amorphous InGaZnO4 of low density (5.53 g/cm³), O atom (bonded to 2 Ga and 1 Zn; 3.44 Å from the defect) at interstitial H (charge -1; as a hydroxyl; nearest metals Zn at 2.4 Å, Zn at 2.4 Å, Ga at 2.5 Å, In at 2.9 Å and Ga at 2.9 Å) | r2SCAN meta-GGA (remark: not checked against measurements; a learned potential made the glass; metals trap two of the electrons, and in HSE06 such forms are almost never as stable as charge +1; includes a lasting rearrangement of the glass; without the cell's charged background, about 0.2 eV higher per unit of positive charge; with the core hole its sign may differ) | initial-state O 1s core-level binding energy shift relative to the O average in the defect-free film: -0.21 eV | initial-state chemical shift of the O 1s XPS binding energy from the same atom's defect-free value: -0.01 eV